{"formula": "ordered In0.5Ga0.5Te", "sg": "R-3m, no. 166", "xc": "r2SCAN", "a [angstrom]": 4.315, "unit-cell parameter c [angstrom]": 20.72}
{"formula": "ordered Hf0.5Ti0.5N", "sg": "P2/m, no. 10", "case": "Ti-site vanadium (site 2 of 2), substitution level 1/6", "xc": "PBE", "a [angstrom]": 4.402, "cell parameter along the b axis [angstrom]": 4.412, "unit-cell parameter c [angstrom]": 6.981, "average bond length at the dopant site (6 nearest neighbors) [angstrom]": 2.204, "relative variation of the volume per atom [%]": -0.295}
{"formula": "gamma-Y2Si2O7", "case": "Y-site Zr, 25% Zr doping", "xc": "PBEsol", "a [angstrom]": 4.689, "cell parameter along the b axis [angstrom]": 10.73, "unit-cell parameter c [angstrom]": 5.550, "average bond length at the dopant site (6 nearest neighbors) [angstrom]": 2.191, "relative variation of the volume per atom [%]": -1.491}
{"formula": "SrCd2PAs", "sg": "P4mm, no. 99", "xc": "PBEsol", "a [angstrom]": 4.369, "unit-cell parameter c [angstrom]": 7.082}